With HSE06 on r2SCAN geometries, we obtain for cubic BN (F-43m) doped with Ge on 3.12% of the N sites (2.7×10²¹ cm⁻³) (neutral dopants in a periodic supercell, lattice constants fixed at the undoped r2SCAN values, 3m site symmetry, without SOC) (remark: not checked against measurements; another form is close in energy, and other methods may prefer it) a majority-spin VB edge shift (doped − undoped), lowest split level of -0.472 eV, a spectral weight, lowest split VBM level (majority spin) of 23 %, a change in energy with doping of the next-to-lowest level split from the top of the valence band, for majority spin of -0.431 eV, a host VBM character of the second-lowest VBM-derived majority-spin level of 50 %, a doping-induced shift of the third-lowest level of the split top of the valence band, majority-spin of 1.705 eV and a SW of the third-lowest valence-band-edge sublevel, majority spin of 9 %. Calculations on cubic SrTiO3 (Pm-3m) doped with Ta on 12.5% of the Ti sites (2.1×10²¹ cm⁻³) (regularly spaced neutral dopants, constrained to the pristine r2SCAN cell, no SO coupling) with TASK on r2SCAN geometries (remark: not checked against measurements; forms that distort the whole host were lower) yield a majority-spin VB edge shift (doped − undoped), lowest split level of -0.330 eV, a spectral weight, lowest split VBM level (majority spin) of 31 %, a change in energy with doping of the next-to-lowest level split from the top of the valence band, for majority spin of -0.110 eV and a host VBM character of the second-lowest VBM-derived majority-spin level of 68 %. With LAK on r2SCAN geometries, we obtain for crystalline AlP (F-43m) containing 6.25 Mg_Al impurities per hundred Al sites (1.5×10²¹ cm⁻³) (regularly spaced neutral dopants, constrained to the pristine r2SCAN cell, no SO coupling) (remark: not checked against measurements) a doping-induced shift of the lowest sublevel of the split valence band edge of -0.503 eV, a spectral weight in the lowest-energy level arising from valence band edge splitting of 10 %, a doping shift ΔE_v of the second-lowest-energy component of the split VB edge of 0.129 eV and a spectral weight of the second-lowest VBM-derived level of 89 %. Calculations on 4H-SiC (space group P6₃mc) with 0.781% of the Si atoms replaced by N (3.8×10²⁰ cm⁻³) (periodic neutral impurity centers of C_1h symmetry, pseudo-cubic site with a first shell of 4 C, pristine r2SCAN lattice vectors, non-SOC calculation) with LAK on r2SCAN geometries (remark: not checked against measurements; another form is close in energy, and other methods may prefer it) yield an energy shift on doping of the lowest component of the split valence band maximum in the minority-spin channel of -0.064 eV, a minority-spin spectral weight of the lowest VBM sublevel of 33 %, a shift due to doping of the second-lowest minority-spin level arising from the splitting of the valence band maximum (VBM) of 0.003 eV, a minority-spin spectral weight of the second-lowest VBM sublevel of 49 %, a doping-induced shift of the third-lowest level in the VB-edge splitting, minority-spin channel of 0.467 eV and a spectral weight of the third-lowest level into which the valence band edge splits, minority spin of 13 %. With r²SCAN, we obtain for crystalline BP (F-43m) containing 3.12 Mg_B impurities per hundred B sites (1.3×10²¹ cm⁻³) (regularly spaced neutral dopants, constrained to the pristine r2SCAN cell, no SO coupling) (remark: not checked against measurements; its carriers are neither clearly free nor bound; the valence band edge is ill-defined) a doping-induced shift of the lowest sublevel of the split valence band edge of -0.801 eV, a spectral weight in the lowest-energy level arising from valence band edge splitting of 26 %, a doping shift ΔE_v of the second-lowest-energy component of the split VB edge of 0.339 eV and a spectral weight of the second-lowest VBM-derived level of 71 %. With TASK on r2SCAN geometries, we obtain for AlP (F-43m) with Si on 6.25% of the P sites (1.5×10²¹ cm⁻³) (periodic array of neutral dopants, at the undoped r2SCAN lattice, no spin-orbit coupling) (remark: not checked against measurements; its carriers are neither clearly free nor bound; the valence band edge is ill-defined) a doping-induced shift of the lowest sublevel of the split valence band edge of -0.403 eV, a spectral weight in the lowest-energy level arising from valence band edge splitting of 32 %, a doping shift ΔE_v of the second-lowest-energy component of the split VB edge of 0.451 eV and a spectral weight of the second-lowest VBM-derived level of 66 %. With TASK on r2SCAN geometries, we obtain for Zn2SnO4 (P4122):Zr_Sn 25%, 3.1×10²¹ cm⁻³ (regularly spaced neutral dopants, constrained to the pristine r2SCAN cell, no SO coupling) (remark: not checked against measurements) a doping-induced shift of the lowest sublevel of the split valence band edge of -0.042 eV, a spectral weight in the lowest-energy level arising from valence band edge splitting of 68 %, a doping shift ΔE_v of the second-lowest-energy component of the split VB edge of 0.010 eV and a spectral weight of the second-lowest VBM-derived level of 30 %. Calculations on 2H-phase MoS2 (P63/mmc) with 2.08% Si-for-S substitution (dopant concentration 7.7×10²⁰ cm⁻³) (bulk layered host at its undoped r2SCAN+rVV10 lattice constants, regularly spaced neutral dopants, without spin-orbit effects) with TASK on r2SCAN+rVV10 geometries (remark: not checked against measurements; the valence band edge is ill-defined) yield a doping-induced shift of the lowest sublevel of the split valence band edge of -0.197 eV, a spectral weight in the lowest-energy level arising from valence band edge splitting of 55 %, a doping shift ΔE_v of the second-lowest-energy component of the split VB edge of 0.432 eV and a spectral weight of the second-lowest VBM-derived level of 42 %. With r²SCAN, we obtain for the Fd-3m germanium host with cadmium impurities at 3.12% occupancy of the Ge site (1.4×10²¹ cm⁻³) (periodic arrangement of neutral dopant atoms, undoped bulk r2SCAN cell dimensions, without spin-orbit coupling, E_CBM evaluated at L) (remark: not checked against measurements) a doping-induced shift of the lowest sublevel of the split valence band edge of -0.839 eV, a spectral weight in the lowest-energy level arising from valence band edge splitting of 18 %, a doping shift ΔE_v of the second-lowest-energy component of the split VB edge of 0.424 eV and a spectral weight of the second-lowest VBM-derived level of 79 %. With LAK on r2SCAN geometries, we obtain for crystalline InGaZnO4 (R3m) at a substitutional P doping level of 1.4×10²¹/cm³ (In-site fraction 11.1%) (crystal with separate Ga and Zn layers, neutral dopants in a periodic supercell, undoped r2SCAN lattice parameters, C_s site symmetry, without SOC) (remark: not checked against measurements; another form is close in energy, and other methods may prefer it) a doping-induced shift of the lowest sublevel of the split valence band edge of -0.047 eV, a spectral weight in the lowest-energy level arising from valence band edge splitting of 14 %, a doping shift ΔE_v of the second-lowest-energy component of the split VB edge of 0.025 eV, a spectral weight of the second-lowest VBM-derived level of 45 %, a change on doping of the energy of the third-lowest level split off the valence band edge of 0.077 eV and a spectral weight of the third-lowest split valence-band-edge level of 29 %. Calculations on Zn2SnO4 (P4122):In_Zn 12.5%, 3.1×10²¹ cm⁻³ (neutral dopant in a periodic supercell, site coordinated by 4 O, undoped r2SCAN lattice parameters, site symmetry 2, without SOC) with r²SCAN (remark: not checked against measurements; another form is close in energy, and other methods may prefer it) yield a doping-induced shift of the lowest sublevel of the split valence band edge of -0.230 eV, a spectral weight in the lowest-energy level arising from valence band edge splitting of 36 %, a doping shift ΔE_v of the second-lowest-energy component of the split VB edge of -0.003 eV and a spectral weight of the second-lowest VBM-derived level of 57 %. With r2SCAN on r2SCAN+rVV10 geometries, we obtain for 2H-phase MoSe2 (P63/mmc) with 4.17% Mn-for-Mo substitution (dopant concentration 6.7×10²⁰ cm⁻³) (3D bulk layered phase, charge-neutral ordered dopants, undoped r2SCAN+rVV10 cell, mm2 dopant site, no spin-orbit) (remark: not checked against measurements; another form is close in energy, and other methods may prefer it; the valence band edge is ill-defined) a majority-spin VB edge shift (doped − undoped), lowest split level of -0.193 eV, a spectral weight, lowest split VBM level (majority spin) of 57 %, a change in energy with doping of the next-to-lowest level split from the top of the valence band, for majority spin of 0.175 eV, a host VBM character of the second-lowest VBM-derived majority-spin level of 28 %, a doping-induced shift of the third-lowest level of the split top of the valence band, majority-spin of 0.501 eV and a SW of the third-lowest valence-band-edge sublevel, majority spin of 11 %. With LAK on r2SCAN geometries, we obtain for crystalline SiGe (F-43m) containing 6.25 O_Ge impurities per hundred Ge sites (1.5×10²¹ cm⁻³) (ordered alloy, periodic array of neutral dopants, at the undoped r2SCAN lattice, site symmetry mm2, no spin-orbit coupling) (remark: not checked against measurements; the host is distorted throughout the cell; the valence band edge is ill-defined) a doping-induced shift of the lowest sublevel of the split valence band edge of -0.367 eV, a spectral weight in the lowest-energy level arising from valence band edge splitting of 39 %, a doping shift ΔE_v of the second-lowest-energy component of the split VB edge of 0.153 eV, a spectral weight of the second-lowest VBM-derived level of 28 %, a change on doping of the energy of the third-lowest level split off the valence band edge of 1.114 eV and a spectral weight of the third-lowest split valence-band-edge level of 16 %. Calculations on cubic diamond (Fd-3m) with 3.12% substitution of C by Bi (dopant density 5.5×10²¹ cm⁻³) (regularly spaced neutral dopants, constrained to the pristine r2SCAN cell, no SO coupling) with HSE06 on r2SCAN geometries (remark: not checked against measurements; dopant states pin the Fermi level, so the carrier count is an estimate) yield a doping-induced shift of the lowest sublevel of the split valence band edge of -1.619 eV, a spectral weight in the lowest-energy level arising from valence band edge splitting of 26 %, a doping shift ΔE_v of the second-lowest-energy component of the split VB edge of 0.578 eV and a spectral weight of the second-lowest VBM-derived level of 63 %. With LAK on r2SCAN geometries, we obtain for Mn-doped InP (F-43m, 6.1×10²⁰ cm⁻³, 3.12% of In sites substituted) (periodic neutral doping, host r2SCAN-rVV10 lattice, site symmetry -43m, without spin-orbit coupling) (remark: not checked against measurements) a majority-spin VB edge shift (doped − undoped), lowest split level of -0.410 eV, a spectral weight, lowest split VBM level (majority spin) of 21 %, a change in energy with doping of the next-to-lowest level split from the top of the valence band, for majority spin of 0.251 eV and a host VBM character of the second-lowest VBM-derived majority-spin level of 78 %. Calculations on 2H-phase MoS2 (P63/mmc) with 4.17% Sn-for-Mo substitution (dopant concentration 7.7×10²⁰ cm⁻³) (3D bulk layered phase, charge-neutral ordered dopants, undoped r2SCAN+rVV10 cell, mm2 dopant site, no spin-orbit) with LAK on r2SCAN+rVV10 geometries (remark: not checked against measurements; another form is close in energy, and other methods may prefer it; the valence band edge is ill-defined) yield an energy shift on doping of the lowest component of the split valence band maximum in the minority-spin channel of -0.419 eV, a minority-spin spectral weight of the lowest VBM sublevel of 17 %, a shift due to doping of the second-lowest minority-spin level arising from the splitting of the valence band maximum (VBM) of -0.147 eV, a minority-spin spectral weight of the second-lowest VBM sublevel of 28 %, a doping-induced shift of the third-lowest level in the VB-edge splitting, minority-spin channel of 0.121 eV and a spectral weight of the third-lowest level into which the valence band edge splits, minority spin of 44 %. Calculations on phosphorus-doped γ-InSe, R3m, with P substituting for 6.25% of the Se atoms (1.1×10²¹ /cm³) (bulk layered crystal, periodic neutral dopants, site beside 3 In (lower half of its layer, along z), undoped r2SCAN+rVV10 lattice, site symmetry 3m, no SOC) with TASK on r2SCAN+rVV10 geometries (remark: not checked against measurements; another form is close in energy, and other methods may prefer it) yield a doping-induced shift of the lowest sublevel of the split valence band edge of -1.059 eV, a spectral weight in the lowest-energy level arising from valence band edge splitting of 7 %, a doping shift ΔE_v of the second-lowest-energy component of the split VB edge of 0.251 eV and a spectral weight of the second-lowest VBM-derived level of 91 %. Calculations on 2H-phase WSe2 (P63/mmc) with 4.17% Zr-for-W substitution (dopant concentration 6.7×10²⁰ cm⁻³) (bulk layered host at its undoped r2SCAN+rVV10 lattice constants, regularly spaced neutral dopants, without spin-orbit effects) with LAK on r2SCAN+rVV10 geometries (remark: not checked against measurements) yield a doping-induced shift of the lowest sublevel of the split valence band edge of -0.565 eV, a spectral weight in the lowest-energy level arising from valence band edge splitting of 12 %, a doping shift ΔE_v of the second-lowest-energy component of the split VB edge of 0.141 eV and a spectral weight of the second-lowest VBM-derived level of 86 %. Calculations on crystalline InGaZnO4 (R3m) at a substitutional Ta doping level of 1.4×10²¹/cm³ (Zn-site fraction 11.1%) (crystal with separate Ga and Zn layers, neutral dopants in a periodic supercell, undoped r2SCAN lattice parameters, C_s site symmetry, without SOC) with HSE06 on r2SCAN geometries (remark: not checked against measurements; another form is close in energy, and other methods may prefer it) yield a majority-spin VB edge shift (doped − undoped), lowest split level of -0.639 eV, a spectral weight, lowest split VBM level (majority spin) of 7 %, a change in energy with doping of the next-to-lowest level split from the top of the valence band, for majority spin of -0.189 eV and a host VBM character of the second-lowest VBM-derived majority-spin level of 54 %. With LAK on r2SCAN geometries, we obtain for Ge_Mg-doped MgZnO2 (Pmc21) at 12.5% site fraction, 2.6×10²¹ Ge/cm³ (ordered alloy, periodically repeated neutral dopants, lattice constants fixed at the undoped r2SCAN values, no SOC) (remark: not checked against measurements; the host is distorted throughout the cell; the valence band edge is ill-defined) a doping-induced shift of the lowest sublevel of the split valence band edge of -0.261 eV, a spectral weight in the lowest-energy level arising from valence band edge splitting of 48 %, a doping shift ΔE_v of the second-lowest-energy component of the split VB edge of 0.199 eV and a spectral weight of the second-lowest VBM-derived level of 32 %. With HSE06 on r2SCAN geometries, we obtain for 3.0×10²¹ cm⁻³ Mg-doped SiC (polytype 4H, P63mc, Si-site dopant fraction 6.25%) (r2SCAN cell dimensions of the dopant-free crystal, periodic neutral dopants, k site 4-fold coordinated by C, local point group 3m, spin-orbit effects excluded) (remark: not checked against measurements; another form is close in energy, and other methods may prefer it; the valence band edge is ill-defined) an energy shift on doping of the lowest component of the split valence band maximum in the minority-spin channel of -0.164 eV, a minority-spin spectral weight of the lowest VBM sublevel of 73 %, a shift due to doping of the second-lowest minority-spin level arising from the splitting of the valence band maximum (VBM) of 2.179 eV and a minority-spin spectral weight of the second-lowest VBM sublevel of 19 %. Calculations on GaN (P63mc) with Hg on 6.25% of the Ga sites (2.7×10²¹ cm⁻³) (periodic array of neutral dopants, at the undoped r2SCAN lattice, no spin-orbit coupling) with HSE06 on r2SCAN geometries (remark: not checked against measurements; the valence band edge is ill-defined) yield an energy shift on doping of the lowest component of the split valence band maximum in the minority-spin channel of -0.169 eV, a minority-spin spectral weight of the lowest VBM sublevel of 68 %, a shift due to doping of the second-lowest minority-spin level arising from the splitting of the valence band maximum (VBM) of 1.385 eV and a minority-spin spectral weight of the second-lowest VBM sublevel of 22 %. With LAK on r2SCAN geometries, we obtain for Sb_Mg-doped MgZnO2 (Pmc21) at 6.25% site fraction, 1.3×10²¹ Sb/cm³ (long-range-ordered alloy, q = 0 dopant with periodic images, r2SCAN lattice of the undoped host, site point group m, no SOC) (remark: not checked against measurements; another form is close in energy, and other methods may prefer it) a doping-induced shift of the lowest sublevel of the split valence band edge of -0.123 eV, a spectral weight in the lowest-energy level arising from valence band edge splitting of 41 %, a doping shift ΔE_v of the second-lowest-energy component of the split VB edge of 0.078 eV and a spectral weight of the second-lowest VBM-derived level of 43 %. Calculations on O-doped AlSb (F-43m, 5.4×10²⁰ cm⁻³, 3.12% of Sb sites substituted) (periodic neutral doping, host r2SCAN-rVV10 lattice, site symmetry 3m, without spin-orbit coupling) with TASK on r2SCAN geometries (remark: not checked against measurements) yield a majority-spin VB edge shift (doped − undoped), lowest split level of -0.109 eV, a spectral weight, lowest split VBM level (majority spin) of 20 %, a change in energy with doping of the next-to-lowest level split from the top of the valence band, for majority spin of -0.040 eV, a host VBM character of the second-lowest VBM-derived majority-spin level of 58 %, a doping-induced shift of the third-lowest level of the split top of the valence band, majority-spin of 0.261 eV and a SW of the third-lowest valence-band-edge sublevel, majority spin of 10 %.